First-principles data

tetragonal In₂AlSb₃ [I4̄m2]; DFT (PBEsol); formation energy per atom -0.08 eV atom⁻¹
tetragonal Mg₂TeSe [P4/nmm], superlattice with 4/4 periodicity; WC (remark: doubtful: it includes the strain energy of another functional's geometry); formation energy per atom -1.03 eV atom⁻¹
LiAgB2S4 [I-4]; DFT (PBEsol); direction-averaged optical dielectric constant 6.830; static refractive index n(0) averaged over directions 2.614
hexagonal Cd₃AlB₈ [P6/mmm]; MS-B86bl; electronic density of states near the Fermi level (within about 0.4 eV) 0.216 states/eV per atom
orthorhombic FrRb₃Br₄ [Cmmm]; r2SCAN meta-GGA; volume 44.2 Å³ per atom
rhombohedral HfTa₂VC₃ [R3m]; BEEF-vdW; calculated E_gap 0.00 eV
monoclinic Sc₄SnO₈ [C2/m]; DFT (PBEsol); Debye temperature Θ_D from the average sound velocity 497.1 K
tetragonal Na₄GaBr₅ [I4/m]; TASK; calculated E_gap 4.21 eV
RbK3Na4S4 [I4mm], +5.4% shear strain between [100] and [001]; DFT (PBEsol); calculated E_gap 2.42 eV
rhombohedral In₃AlPAs₃ [R3m], +1.5% [11̄00] uniaxial strain; r2SCAN meta-GGA; lowest optical phonon frequency at Γ (imaginary shown as negative) 38.60 cm^-1
tetragonal Ba₂BeN₂ [I4/mmm]; DFT (PBEsol); lowest optical phonon frequency at Γ (imaginary shown as negative) 66.44 cm^-1
cubic AgSn₂ [Fm3̄m], under biaxial strain of +1.6% in the (111) plane; MS-B86bl; electronic density of states near the Fermi level (within about 0.2 eV) 0.480 states/eV per atom; average electron speed at the Fermi level 10.30 10⁵ m/s; ⟨σ_∥⟩ (tension positive) 0.000 GPa
MgCdZn2Te3S [Cm]; DD-RSH-CAM; calculated E_gap 2.02 eV
tetragonal K₂NaLiS₂ [P4̄m2]; DD-PBE0; calculated E_g^dir 4.854 eV
SrCaNCl [P-3m1]; DFT-LDA; Debye temperature Θ_D from the average sound velocity 401.4 K
TeSe3O [P1], -1% biaxial strain in the (010) plane; DFT (PBEsol); total energy per atom referenced to zero strain 0.506 meV atom⁻¹; ⟨σ_∥⟩ (tension positive) -0.356 GPa